Simulation summary

The P_Se-Re_W complex in 2H-tungsten(IV) selenide [P6_3/mmc, #194] (2H polytype, at the measured lattice, charge 0, atom: P with 1 Re at 2.42 Å and 2 W at 2.43 Å, part of the defect) was studied in r2SCAN ΔSCF (remark: such values missed their lab check, which had only other elements), where its core-level P 2p binding-energy shift (relative to P on Se's site at charge -1) equals 0.65 eV, its initial-state part of the P 2p shift (relative to P on Se's site at charge -1) equals 0.65 eV and its final-state (screening) part of the P 2p shift (relative to P on Se's site at charge -1) equals 0.00 eV. The B_Si-Cu_i complex in alpha-quartz silicon(IV) oxide [P3_221, #154] (spin state with total moment 1 μB for defect charge -1 and 0 μB for defect charge -2, metastable form of the defect at charge -2) was studied in HSE06 (remark: one charge is never the lowest (negative U); such energies were too low in their lab check), where its vertical photoionization energy (electron release from charge -2) equals 2.75 eV and its vertical emission energy if radiative (hole capture at charge -2) equals 5.07 eV. C on O's site next to a vacancy of O in β-Ga2O3 [C2/m] (on the O site with 4 Ga neighbours at a mean 2.01 Å and the O site with 3 Ga neighbours at a mean 1.87 Å, net spin 0 μB at charge +2 and 1 μB at charge +1, in a metastable form at charge +1) was studied in HSE06 (remark: one charge is never the lowest (negative U)), where its transition level above valence band (+2/+1) equals 3.46 eV and its transition level below conduction band (+2/+1) equals 0.75 eV. Helium trapped by the nickel vacancy in Ni2Al3 [P-3m1, #164] (He with 8 Al and 5 Ni neighbors) was studied in r2SCAN, where its shortest He-Al distance equals 2.46 Å, its shortest He-Ni distance equals 2.84 Å, its distance of He from the nearest ideal Al site (an occupied one) equals 2.32 Å and its distance of He from the nearest vacated Ni site equals 2.8 Å. an Al dangling bond (backed by three N) with added NH2 near the interface of Si3N4 on the polar faces of Al0.25Ga0.75N (0.7 Å into the Al0.25Ga0.75N from interface 1, the metal face, (0001), of Al0.25Ga0.75N against Si3N4) was studied in HSE06 (remark: one site in one model; the site was built around H, so may be tight; a lower structure may be missing; its depth differs with its charge; not checked against measurements), where its binding energy (positive if bound) relative to a free NH2 radical (charge 0 before and after) equals 3.51 eV, its binding energy (positive if bound) relative to a free NH2 radical (Fermi level at the VBM of Al0.25Ga0.75N) equals 0.31 eV, its binding energy (positive if bound) relative to a free NH2 radical (Fermi level at mid-gap of Al0.25Ga0.75N) equals 2.17 eV and its binding energy (positive if bound) relative to a free NH2 radical (Fermi level at the CBM of Al0.25Ga0.75N) equals 3.51 eV. C substituting for O, with H added, near the a-HfO2/a-InGa3Zn2O8 interface (z = 6.8 Å into amorphous InGa3Zn2O8, with z = 0 at interface 2) was studied in HSE06 (remark: one site in one model), where its net spin moment (charge state +1) equals 0.00 μB. Within PBEsol ΔSCF on r2SCAN+rVV10 geometries, a surface Si atom (bonded to 3 Ge, and to Ti of the adsorbate; 0.1 Å above the adsorbate-free surface's top heavy atom) beside the adsorbed product of the step Si-H* + Ti(OiPr)4 → Si-Ti(OiPr)3* + iPrOH on H-terminated Si0.5Ge0.5(100)-(2×1) (one H per dimer atom) (at a coverage of 0.82/nm²) (remark: its lab check passed, but had no case like this; one random arrangement of the alloy; the product may have lower forms) is found to have a core-level Si 2p3/2 binding energy (from the vacuum level of the adsorbate-free surface, calibrated to one measured line) of 103.76 eV and a core-level Si 2p3/2 binding-energy shift (relative to the substrate's own line) of -0.32 eV. The Ti_Hf-Vac_O complex in monoclinic hafnium dioxide [P2_1/c, #14] (4-fold Hf-coordinated O site, mean distance 2.20 Å, total magnetic moment 1 μB for q = -1 and 2 μB for q = -2) was studied in HSE06 + one-dimensional multiphonon theory (remark: such values missed their lab check badly, and real capture can be far faster), where its direct multiphonon capture cross-section at 300 K (electron capture at charge -1) equals 2.1e-17 cm², its direct multiphonon capture cross-section at 150 K (electron capture at charge -1) equals 5.4e-18 cm², its direct multiphonon capture cross-section at 450 K (electron capture at charge -1) equals 3.8e-17 cm², its direct multiphonon capture coefficient at 300 K (electron capture at charge -1) equals 2e-10 cm³/s and its activation energy of the capture cross-section near 300 K (electron capture at charge -1) equals 0.04 eV. Within r2SCAN+rVV10, the reaction CH3* → CH2* + H* (decomposition of an adsorbed fragment; the group's H moves to a surface Ge atom that is three or more bonds from its site) at the two atoms of one dimer (Ge-CH3 and Ge-H) on otherwise uncovered germanium (001) surface with 2×1 periodicity (2.56 nm² simulation cell) (remark: not checked against measurements; other bonds change too) is found to have a reaction energy of 0.92 eV. Within r2SCAN ΔSCF on r2SCAN+rVV10 geometries, an N atom (in C5H12CuNO; bonded to 3 C and Cu) of the adsorbed product of the step Si-H* + Cu(dmap)2 → Si-Cu(dmap)* + Hdmap (dmap = 1-dimethylamino-2-propoxo) on Si(100)-(2×1) with the dangling bond of every dimer atom saturated by one H (at a coverage of 0.85/nm²) (remark: not checked against measurements; the product may have lower forms) is found to have a core-level N 1s binding-energy shift (relative to N bonded to 3 H in gaseous NH3) of -0.84 eV, an initial-state part of the N 1s shift (relative to N bonded to 3 H in gaseous NH3) of 2.60 eV and a final-state (screening) part of the N 1s shift (relative to N bonded to 3 H in gaseous NH3) of -3.44 eV. C on B's site next to a vacancy of N in BN [F-43m] (charge +1, spin 1/2, about C3v symmetry, nucleus: B with 4 N at 1.55 to 1.58 Å, 2.46 Å from the atom with the most spin, mean of 3 alike) was studied in DD-PBE0 on HSE06 geometries, where its isotropic ¹¹B hyperfine coupling a equals 17.2 MHz, its axial ¹¹B hyperfine coupling b (A∥ = a + 2b) equals 2.34 MHz, its quadrupole coupling eQVzz/h of ¹¹B equals 0.42 MHz and its net spin on the atom (in its Voronoi cell) equals 0.019 electrons. Within harmonic transition-state theory on optB88-vdW//rev-vdW-DF2, the elementary step CoCl2* → CoCl* + Cl* on CoSi2(111) (Si termination) with CH3 pre-adsorbed at 5.4 per nm² (periodic surface cell of 1.12 square nanometres) (remark: the same calculation in rev-vdW-DF2 missed its lab check on clean surfaces' barriers; the saddle has no imaginary mode on a rigid slab; the surface itself rearranges) is found to have a log10 of the reaction probability per collision from the gas (300 °C, if the layer doesn't block it) of 0.0. Ir_Al in alpha-aluminium oxide (defect charge +3, electron spin 3/2, point symmetry ~C3) was studied in HSE06, where its net spin on all the Al atoms equals 0.03 electrons, its net spin on all the Ir atoms equals 1.56 electrons and its net spin on all the O atoms equals 1.41 electrons. Within HSEsol, the Ca_Ga-Si_Ga complex in gallium mononitride (ground-state configuration in each charge state) (remark: not checked against measurements) is found to have a relaxation volume (charge +1, Fermi level at the valence band top) of 5.6 Å³, a relaxation volume (charge +1, Fermi level at the conduction band bottom) of 11.5 Å³, a slope of the formation energy with tensile biaxial strain in the (001) plane (charge +1, Fermi level at the valence band top) of -189 meV/%, a slope of the formation energy with tensile strain under uniaxial stress along [100] (charge +1, Fermi level at the valence band top, minimum over orientations) of -92 meV/% and a slope of the formation energy with tensile strain under uniaxial stress along [100] (charge +1, Fermi level at the valence band top, maximum over orientations) of -46 meV/%. Within HSE06, the As_Si-Ti_Si complex in 4H-carborundum (4H polytype, charge 0, spin 1/2, on the hexagonal site of Si and the quasi-cubic site of Si, about Cs symmetry, nucleus: As with 4 C at 1.89 to 1.94 Å, part of the defect, 3.2 Å from the atom with the most spin) (remark: the isotropic part lacks core polarization; in a test radical the isotropic part was over 25% off the all-electron value) is found to have an isotropic ⁷⁵As hyperfine coupling a of 273 MHz and an axial ⁷⁵As hyperfine coupling b (A∥ = a + 2b) of 6.08 MHz. substitutional N on the O site near the interface of Al2O3 on Al0.25Ga0.75N(0001) (a-Al2O3/Al0.25Ga0.75N(000-1) N-face, interface 2, 1.7 Å into the a-Al2O3, site bonded to 3 Al) was studied in HSE06 (remark: one site in one model), where its net spin moment (charge state 0) equals 1 μB, its length of the N atom's shortest bond, to Al (charge state 0) equals 1.907 Å, its intrinsic atomic orbital (IAO) charge of the N atom (charge state 0) equals -0.74 e and its largest Hirshfeld spin of one atom, on N (charge state 0) equals 0.76 μB. gaseous MgCpCl (name: chloro(cyclopentadienyl)magnesium) was studied in binary-encounter-Bethe (BEB) theory on G0W0 levels//ωB97X-D3(BJ) (remark: this method missed its lab check), where its peak total electron-impact ionization cross section equals 17.6 Å². Within r2SCAN-D4/SMD//B3LYP-D4, the aqueous cleavage of the In-O bond of [In(OH)3-OSi(OH)3]⁻ (a cluster model of a silicate of In) by HF (3 further explicit waters, etchant at 1 mol/L, a path on which the metal first binds the new group) (remark: this method missed its lab check; the metal has fewer neighbors than in many solids, so may react far more easily than its film; the metal may hold too few waters; ωB97M-V's barriers on metals are below measured ones; forms with a further bridge, which can be much lower, were left out) is found to have a Gibbs energy barrier at 25 °C (largest rise from the reactants or any minimum reached first) of 21.8 kJ/mol and a log10 of the Eyring rate per bond in s⁻¹ (25 °C, 1 mol/L of etchant) of 9.0. An O atom (bonded to 1 Ga and 3 Zn; 2.74 Å from the defect) at an O vacancy holding two H (charge 0; as two H on metals; the missing O was bonded to 2 Ga and 2 Zn; nearest metals Ga at 2.2 Å, Ga at 2.4 Å, Zn at 2.5 Å, Zn at 2.6 Å and Ga at 3.6 Å) in a-GaZnO (Ga:Zn = 2:1) was studied in r2SCAN (remark: such values missed their lab check; a learned potential made the glass), where its quadrupole coupling C_Q of ¹⁷O equals -2.23 MHz and its field-gradient asymmetry η equals 0.69. An O atom (bonded to 3 In and 1 Zn; 3.11 Å from the defect) at an O vacancy holding one H (charge +1; as H on metal; the missing O was bonded to 3 In and 1 Zn; nearest metals Zn at 1.8 Å, In at 2.2 Å, In at 2.3 Å, In at 2.8 Å and In at 2.9 Å) in amorphous In-Zn oxide (In:Zn = 1:1) was studied in LAK on r2SCAN geometries (remark: such values missed their lab check; a learned potential made the glass), where its quadrupole coupling C_Q of ¹⁷O equals -2.81 MHz. Within r2SCAN, F diffusion along the Σ7 (321)[-111] symmetric tilt grain boundary in fcc Ir (remark: this method missed its lab check) is found to have a segregation energy from its most stable site in bulk Ir (negative if bound) of -1.66 eV. The Y_La-O_i complex in hexagonal lanthanum(III) oxide [P-3m1, #164] (C1-symmetric defect at the 4-fold O site, q = -2) was studied in PBEsol at r2SCAN's lattice (remark: the structure may be metastable in r2SCAN), where its bond length O-Y (at the defect) equals 2.201 Å. An O atom (neighbours In at 2.05 Å (which has 5 O), Zn at 2.16 Å (5 O), In at 2.28 Å (6 O), In at 2.29 Å (6 O)) in In-Ga-Zn oxide (amorphous, 2:1:3 metal atomic ratio) (defect-free, melt-quenched sample 6) was studied in HSE06 ΔSCF on r2SCAN geometries (remark: not checked against measurements; a learned potential made the glass), where its core-level O 1s binding-energy shift (relative to its element's mean in the defect-free film) equals -0.57 eV. Within r2SCAN, an O atom (neighbours Ga at 1.83 Å (which has 4 O), In at 2.06 Å (5 O), In at 2.08 Å (6 O); 2.65 Å from the defect) at an O vacancy holding one H (charge -1; as H on metal; the missing O was bonded to 1 In, 1 Ga and 1 Zn; nearest metals Ga at 1.5 Å, Zn at 1.7 Å, In at 2.3 Å, Zn at 3.0 Å and Zn at 3.3 Å) in low-density amorphous structure of InGaZnO4 at 5.24 grams per cubic centimetre (remark: not checked against measurements; a learned potential made the glass; it may ionize in a larger cell; metals trap two of the electrons, and in HSE06 such forms are almost never as stable as charge +1; without the cell's charged background, about 0.2 eV higher per unit of positive charge; with the core hole its sign may differ) is found to have an initial-state O 1s binding-energy shift (relative to its element's mean in the defect-free film) of -0.04 eV and an initial-state O 1s binding-energy shift (relative to the same atom without the defect) of -0.71 eV. I_As in Al2SbAs [P-4m2, #115] (alloy with ordered site occupancies) was studied in DD-RSH-CAM, where its distance from the I atom to its nearest neighbour, Al (charge +2) equals 2.90 Å, its displacement of the I atom from the lattice site (charge +2) equals 0.00 Å, its distance from the I atom to its nearest neighbour, Al (charge +1) equals 2.90 Å and its displacement of the I atom from the lattice site (charge +1) equals 0.01 Å. Within r2SCAN ΔSCF on r2SCAN+rVV10 geometries, an N atom (bonded to 2 C and Mo, and to Ru of the surface) of intact adsorbed Mo(NtBu)2(NMe2)2 on uncovered (0001) face of ruthenium (at a coverage of 0.63/nm²) (remark: not checked against measurements; partly dissociated, with a bond stretched by over 18%) is found to have a core-level N 1s binding-energy shift (relative to N bonded to 2 C and Mo in gaseous Mo(NtBu)2(NMe2)2, after adding the adsorbate-free surface's work function) of -0.14 eV, an initial-state part of the N 1s shift (relative to N bonded to 2 C and Mo in gaseous Mo(NtBu)2(NMe2)2, after adding the adsorbate-free surface's work function) of 1.99 eV and a final-state (screening) part of the N 1s shift (relative to N bonded to 2 C and Mo in gaseous Mo(NtBu)2(NMe2)2, after adding the adsorbate-free surface's work function) of -2.13 eV. the gas-phase ligand swap Ti(N(CH3)2)4 + SiH2I2 → Ti(N(CH3)2)3I + SiH2IN(CH3)2 was studied in ωB97X-D3(BJ), where its transition-state entropy at 298 K and 1 bar (relative to the separated reactants, singlet path) equals -231.4 J/(mol K) and its zero-point contribution to the transition-state enthalpy (relative to the separated reactants, singlet path) equals 13.8 kJ/mol. Within PBEsol on r2SCAN+rVV10 geometries, a shorted capacitor of wurtzite Al0.67Sc0.33N (0001) between Rh-ended RhAl(001) electrodes (8 cation planes thick, ordered alloy with zigzag chains of the rarer cation, CsCl-type RhAl strained to fit the film, abrupt single-domain model, polarized from bottom to top, with one N moved from the film's outermost layer into the electrode at the top interface, one per 83 Å², neutral cell) (remark: not checked against measurements; the electrode is strained by up to 5.3%) is found to have an energy to move that N into the electrode of 4.17 eV. the reaction 1/2 [Cu(iPr-amd)]2(g) → Cu(s) + CH3CH(CH3)NC(CH3)NC(CH3)CH3(g) + 1/2 H2(g) (iPr-amd: N,N'-diisopropylacetamidinate) was studied in ωB97M(2) with measured sublimation enthalpies (remark: the same calculation in ωB97M-V missed its lab check), where its reaction enthalpy at 298 K equals 0.86 eV. Within r2SCAN, an O atom (bonded to 3 In and 1 Zn; 3.78 Å from the defect) at an O vacancy (charge 0; the missing O was bonded to 3 In and 1 Ga; nearest metals In at 1.9 Å, In at 2.1 Å, In at 2.3 Å, Ga at 2.9 Å and Zn at 3.3 Å) in In-Ga-Zn oxide (amorphous, 3:1:2 metal atomic ratio) (remark: such values missed their lab check; a learned potential made the glass) is found to have a quadrupole coupling C_Q of ¹⁷O of 3.36 MHz and a field-gradient asymmetry η of 0.59. the reactant complex of the gas-phase oxidative addition Ir(hfac)(CO) + HCl → IrH(hfac)Cl(CO) (singlet; hfac: hexafluoroacetylacetonate) was studied in r2SCAN-D4//ωB97X-D3(BJ) (remark: not checked against measurements), where its enthalpy at 298 K relative to the separated reactants equals -114.3 kJ/mol. the reaction of Ta(CH3O)5 with Si2H6 to form Ta(CH3O)4(SiH3) and SiH3OCH3 in the gas phase was studied in ωB97X-D3(BJ), where its activation entropy at 298 K and 1 bar (from separated reactants, singlet path) equals -193.7 J/(mol K) and its zero-point contribution to the activation enthalpy (from separated reactants, singlet path) equals 8.7 kJ/mol.